Computed values

Compound, Space group, System, Theory, Remark, Result
tantalum carbide TaC, #225, "vacancy-assisted Fe migration, Ta sublattice, paired with V_Ta, rich limits at the elemental references or the onset of spontaneous vacancy formation, other compounds not considered", PBEsol on r²SCAN geometries, the same calculation in r2SCAN missed its lab check; diffusion in real samples may be far faster, Q with thermal equilibrium vacancies (Ta-rich limit) 7.72 eV; Q with thermal equilibrium vacancies (C-rich limit) 7.29 eV
Bi diffusion along the coincidence interface of Cu(111) with Si-terminated 3C-SiC(111), -, "matched at 13:9 surface cells, rotated by 13.9°, SiC strained by -1.4% and -1.4%", DFT-PBEsol, the same calculation in r2SCAN missed its lab check; an idealized interface, segregation energy relative to the most stable site in bulk Cu (negative = favourable) -0.53 eV
bare monoclinic HfO2(001), -, "surface Hf atom (bonded to 6 O, and to Cl of the adsorbate; 1.1 Å below the adsorbate-free surface's top heavy atom; one of 2 alike) beside intact adsorbed AlCl3, coverage 0.95 per nm²", HSE06 ΔSCF on r²SCAN+rVV10 geometries, "its lab check passed, but had no case like this; the surface is metastable, as it has a lower form; its calibration, in a metal, may not carry over; at best metastable, as a reacted form is lower; less sure for a transition metal in a compound", "Hf 4f7/2 core ionization energy (relative to the vacuum level of the surface with no adsorbate, calibrated using one experimental peak) 22.34 eV"
polar Pca2₁ HfO2 with cation-site fractions of 6.25% Ba and 6.25% W, -, "0 GPa, Hf28Ba2W2O64 quasirandom supercell, single configuration, single domain, 1-axis on the long axis, 3-axis on the polarization vector as defined from cubic fluorite", DFT (LDA), not checked against measurements, elastic constant C11 348 GPa; elastic constant C22 373 GPa; elastic constant C33 348 GPa; elastic constant C23 142 GPa; elastic constant C13 118 GPa; elastic constant C12 151 GPa